Computed values

- substitutionally N-doped HfS2 (P-3m1, 5.56% of S sites, 1.7×10²¹ cm⁻³), layered crystal in bulk form, neutral dopant superlattice, r2SCAN+rVV10 cell parameters of the undoped host, SOC excluded: HSE06 on r²SCAN+rVV10 geometries (remark: this method missed its lab check) theoretical change in the band gap (undoped host with as many holes in jellium) -0.019 eV, optical effective mass (undoped host with as many holes in jellium) 0.796 m_e, unscreened plasma energy (undoped host with as many holes in jellium) 1.69 eV
- an O vacancy with 2 N in place of 2 O beside it near the interface of amorphous SiO2 on amorphous InGaZnO4, 1.6 Å into the amorphous SiO2 from interface 1: HSE06 hybrid DFT (remark: one site in one model) net spin moment (charge state +2) 0.00 μB
- wurtzite Al0.86B0.14N(0001) film sandwiched between two Rh(111) electrodes under short-circuit boundary conditions, monodomain ferroelectric 8 cation layers thick, fcc Rh strained to be commensurate with it, less abundant cation ordered into zigzag chains, sharp interfaces: TASK on r²SCAN+rVV10 geometries (remark: not checked against measurements) out-of-plane electric field in the film (negative if it opposes the polarization) -5.8 MV/cm
- amorphous GeS2, reaction S-S + H2O → S-OH + H-S of one molecule with one S-S bond, at one 2.06 Å bond picked as typical, with the attacked S bonded to 1 S and 1 Ge, and the leaving S to 1 S and 1 Ge at an angle of 102° to the bond: r²SCAN+rVV10 (remark: a learned potential made the glass; the highest of 2 saddles) zero-point correction to the transition-state energy (relative to the free gas and the empty glass) -0.02 eV
- InGaZnO4 (indium gallium zinc oxide), O primary knock-on atom (PKA), Ga/Zn-ordered layered cell with b shortest and c longest, coordinated by 1 Ga and 3 In, 182-atom cell, 0 K, kick direction [-0.05 1 0.05], 39° off the closest bond direction, missing the O atom 3.3 Å downrange by 0.5 Å, one MD trajectory at 15.7 eV recoil energy: r²SCAN molecular dynamics (remark: may be off, as a trajectory didn't conserve energy well) distance of the struck atom from its site (at 314.46 fs) 4.14 Å
- a-InGaZnO (In:Ga:Zn = 2:1:2), O atom (bonded to 2 In and 1 Ga; 3.66 Å from the defect) at an O vacancy holding two H (charge +2; as one H on metal and a hydroxyl; the missing O was bonded to 3 In and 1 Zn; nearest metals Zn at 1.9 Å, In at 2.1 Å, In at 2.2 Å, Ga at 3.7 Å and In at 3.8 Å): r2SCAN meta-GGA (remark: such values missed their lab check; a learned potential made the glass) quadrupole coupling C_Q of ¹⁷O 5.03 MHz, field-gradient asymmetry η 0.43
- reaction Ru(cyclo[CCHCHCHCH])(Cp)* → Ru(Cp)* + cyclo[CCHCHCHCH]* on Al/Ru-terminated RuAl(110): harmonic transition-state theory on rev-vdW-DF2 (remark: this method missed its lab check on barriers; an adsorbate's ring lies on the surface, and has nearly left its metal; the barrier may be too low, as DFT didn't follow the whole path) log10 of the forward rate constant in s⁻¹ (200 °C) 5.8, log10 of the forward rate constant in s⁻¹ (300 °C) 7.1, log10 of the forward rate constant in s⁻¹ (400 °C) 8.0
- initially clean Al(110) with 8.9 Br atoms added per nm², recoil ejection of AlBr2 from the surface, center-of-mass impulse on AlBr2 along the outward normal, with its Al atom 1.16 Å below the highest atom and 2 Al-Br bonds to the substrate, cell area 0.90 nm², T = 0 K: r2SCAN meta-GGA mean length of its Al-Br bonds to the surface (before the kick) 2.40 Å, mean Al-Br bond length within the group (before the kick) 2.25 Å, total Bader charge of the group (before the kick) 0.77 e, Bader charge of the kicked Al (before the kick) 2.27 e, mean Bader charge of the Br bonded to it (before the kick) -0.81 e
- amorphous Ga-Zn-O with Ga:Zn = 1:1, O atom (bonded to 2 Ga and 1 Zn; 3.08 Å from the defect) at interstitial H (charge -1; as H on metal; nearest metals Zn at 1.7 Å, Zn at 1.7 Å, Zn at 3.2 Å, Ga at 3.3 Å and Ga at 3.3 Å): LAK on r²SCAN geometries (remark: such values missed their lab check; a learned potential made the glass; usually not the lowest form at this charge) quadrupole coupling C_Q of ¹⁷O -4.54 MHz
- wz-Al0.75Sc0.25N with Zr and compensating vacancies on 6.25% and 2.08% of the cation lattice sites, respectively, (0001) film, εxx = εyy = -1%, single SQS cell (Al32Sc12Zr3N48), lowest unconstrained switching pathway found, 48 f.u. switched: HSE06 on r²SCAN+rVV10 geometries theoretical band gap (at the transition state) 3.46 eV
- antiferrodistortive strontium titanium trioxide, defect pair of an Al-on-Ti substitution and an O monovacancy, charge +1, on the O site with 2 Ti at 1.96 Å and 4 Sr at 2.76 Å, atom: Al with 5 O at 1.78 to 1.90 Å, part of the defect: r²SCAN ΔSCF (remark: such values missed their lab check, which had only other elements) core-level Al 2p binding-energy shift (relative to Al on Ti's site at charge -1) 0.00 eV, initial-state part of the Al 2p shift (relative to Al on Ti's site at charge -1) 0.00 eV, final-state (screening) part of the Al 2p shift (relative to Al on Ti's site at charge -1) 0.00 eV
- gaseous ZrCl3(dmae)⁺, doublet, rearranged, cation of: trichloro(2-dimethylaminoethoxo)zirconium: ωB97X-D3(BJ) shortest Zr-Cl distance 2.309 Å, Zr-O distance 1.899 Å, Zr-N distance 3.947 Å
- non-crystalline SiO2 bearing 4.1 fluorine atoms per nm², etch step (*O)SiF3 + HF(g) + H2O(g) → *OH + H2O(g) + SiF4(g) (HF breaking the last Si-O back bond, with H2O as the proton's relay; once the site has reacted with 1 HF), reacting Si initially has nearest neighbors F at 1.56, 1.57 and 1.57 Å and O at 1.61 Å and loses its bond to the one at 1.61 Å, 1.45 nm² cell: r²SCAN+rVV10 (remark: one patch of a glass that a learned potential made; one site of one small amorphous model; the saddle may be that of another motion; the surface is metastable, as it has a lower form) Si-F distance at the transition state (a bond that the reaction forms) 1.65 Å, O-H distance at the transition state (a bond that the reaction forms, shorter of two) 0.97 Å, O-H distance at the transition state (a bond that the reaction forms, longer of two) 1.08 Å, F-H distance at the transition state (a bond that the reaction breaks) 1.93 Å, O-H distance at the transition state (a bond that the reaction breaks) 1.39 Å, Si-O distance at the transition state (a bond that the reaction breaks) 1.85 Å
- clean Ru(0001), N atom (bonded to 2 C and Ta) of intact adsorbed Ta(NtBu)(NEt2)3, adsorbate coverage of 0.63 per nm²: RPBE ΔSCF on r²SCAN+rVV10 geometries (remark: not checked against measurements) core-level N 1s binding-energy shift (relative to N bonded to 2 C and Ta in gaseous Ta(NtBu)(NEt2)3, after adding the adsorbate-free surface's work function) -0.15 eV
- ZB gallium monoarsenide, defect pair of a Be-on-Ga substitution and an As monovacancy, net spin moment: 1 μB for charge -1, 0 μB for charge -2: HISS (remark: one charge is never the lowest (negative U); the pair isn't bound at some charges; this method missed its lab check) transition level above valence band (-1/-2) 1.34 eV, transition level below conduction band (-1/-2) 0.38 eV
- 2H-tungsten(IV) selenide, defect pair of a Re-on-W substitution and a Se monovacancy, 2H phase, at the experimental lattice parameters, q = -1: r2SCAN meta-GGA (remark: such values missed their lab check, which had only other elements) initial-state Se 3d binding-energy shift from the perfect crystal (mean over 2 atoms 4.1 Å from the defect's centre) -0.48 eV, initial-state W 4f binding-energy shift from the perfect crystal (mean over 2 atoms 4.2 Å from the defect's centre) -0.31 eV, initial-state Se 3d binding-energy shift from the perfect crystal (mean over 2 atoms 4.2 Å from the defect's centre) -0.41 eV
- amorphous ZrO2 on an amorphous Al2O3 substrate, O atom (bonded to 1 Al at 1.75 Å and 1 Zr at 1.94 Å with an angle of 177°; 1.5 Å from the defect's centre; 0.4 Å into the amorphous Al2O3 from the interface) at an O vacancy (charge +2; 0.5 Å into the amorphous Al2O3 from the interface) in a stack: PBEsol ΔSCF on HSE06 geometries (remark: atoms' shifts narrowly missed their lab check; one small model of the interface; includes a wider rearrangement of the stack; includes this model's interface dipole) final-state (screening) part of the O 1s shift (relative to the mean line inside the amorphous ZrO2 without the defect) 0.32 eV
- N replacing O near the interface of an amorphous HfO2 layer on amorphous InGaZn4O7, layer: amorphous HfO2, distance from interface 2: 0.7 Å, bonded atoms: 3 Hf: HSE06 hybrid DFT (remark: one site in one model; the defect moves or rebonds away from this site; includes a wider rearrangement of the stack; not converged with the cell's size; its depth differs with its charge; this method missed its lab check) transition level above valence band of amorphous InGaZn4O7 (+5/+4) 1.90 eV, transition level below conduction band of amorphous InGaZn4O7 (+5/+4) 0.57 eV, transition level above valence band of amorphous HfO2 (+5/+4) 1.90 eV, transition level below conduction band of amorphous HfO2 (+5/+4) 3.65 eV
- bare θ-TaN(0001), ending in Ta, surface Ta atom (bonded to H and 3 N, and to N and C of the adsorbate; level with the adsorbate-free surface's top heavy atom; one of 2 alike) beside reacted SiMe2(NMe2)2 (split into C4H12NSi (on Ta) and C2H6N (on Ta)), coverage 1.12 per nm²: r²SCAN+rVV10 (remark: the surface is metastable, as it has a lower form; other products may be lower) bond length Ta-H 2.03 Å, shortest bond length Ta-N 2.23 Å, longest bond length Ta-N 2.26 Å, bond length Ta-N (to the adsorbate) 2.34 Å, bond length Ta-C (to the adsorbate) 2.49 Å
- Si(100)-(2×1), with one Cl on each dimer atom, one impact of a neutral 50 eV Ar atom, incident at 55° from the normal, on a line that passes 0.91 Å from Cl 1.9 Å above the top and 1.65 Å from Si 1.2 Å below the top, slab at 0 K, at the moment of the greatest force on the projectile: r²SCAN molecular dynamics (remark: one trajectory, not a mean) force on the projectile 42.2 eV/Å, distance from the projectile to the nearest Cl atom 1.51 Å, depth of the projectile (below the host's highest atom, negative above it) -2.50 Å, kinetic energy of the projectile 26.03 eV
- TaCl5 adsorbed on bare GaN(10-10), coverage 1.01 per nm², intact: rev-vdW-DF2//r²SCAN+rVV10 (remark: not checked against measurements; partly dissociated, with a bond stretched by over 18%) adsorption energy (negative if bound) -3.80 eV
- a parallel bilayer of CdI2-type PbCl2 in AbC BcA stacking, sites lettered from the bottom, anions in capitals: r²SCAN+rVV10 interlayer spacing between the facing atomic planes 2.618 Å, interlayer shear mode of rigid layers 21.4 cm-1, interlayer breathing mode of rigid layers 27.4 cm-1
- diffusion of the pair of substitutional Cl and a vacancy on Ir sites in bulk CsCl-type IrAl: RPBE (remark: not checked against measurements) migration barrier 4.41 eV
- clean AlN(10-10) slab, surface N atom (bonded to 4 Al; 0.1 Å below the adsorbate-free surface's top heavy atom) beside reacted F2 (split into 2 × F (on Al)), adsorbate coverage of 1.08 per nm²: r²SCAN on r²SCAN+rVV10 geometries (remark: other products may be lower) Bader charge of N (ground state) -2.39 e, Bader charge of N (with the core hole, counting its charge) -1.75 e